Calculated properties

| crystal | space group | method | remark | formation energy per atom [eV atom⁻¹] |
|---|---|---|---|---|
| RbLiFBr | R3m | PBEsol | - | -2.09 |
| Cu<sub>2</sub>InAlO<sub>4</sub> | C2/m | PBEsol | - | -1.62 |
| Ag<sub>5</sub>Al<sub>3</sub>Sb<sub>4</sub> | Pmm2 | PBEsol | - | 0.10 |
| TiAg<sub>3</sub> | Pm-3m | TPSS | - | 0.22 |
| Mg<sub>2</sub>Cd<sub>2</sub>HgTe<sub>5</sub> | R3m | PET-MAD-S 1.6 (machine-learned potential) | - | -0.71 |
| TaVC<sub>2</sub> | P4/mmm | LDA | doubtful: it includes the strain energy of another functional's geometry | -0.53 |
| SiC<sub>2</sub>O<sub>6</sub> | C222 | PBEsol | - | -1.46 |
| Co<sub>3</sub>NiCu<sub>4</sub> | C2 | PBEsol | - | 0.13 |
| RbHg3CoF9 | P-6c2 | PBE+U | - | -1.99 |
| Ga4AlAs5 | Imm2 | revPBE+D3(BJ) | doubtful: it includes the strain energy of another functional's geometry | -0.29 |
| PdCo | P3m1 | SevenNet-l3i5 (machine-learned potential) | - | 0.05 |
| Hf<sub>3</sub>Ge<sub>3</sub>N<sub>8</sub> | C2 | PET-MAD-S 1.6 (machine-learned potential) | - | -0.91 |
| Fe<sub>5</sub>B<sub>2</sub>Si | I4/mcm | PBEsol | doubtful: it includes the strain energy of another functional's geometry | -0.40 |
| sodium lanthanum titanate | Amm2 | SevenNet-0 (machine-learned potential) | - | -3.08 |
| Pb<sub>4</sub>SnSe<sub>5</sub> | I4/mmm | LAK | doubtful: it includes the strain energy of another functional's geometry | -0.55 |
| Ta<sub>3</sub>C<sub>2</sub> | R3m | SCAN | - | -0.54 |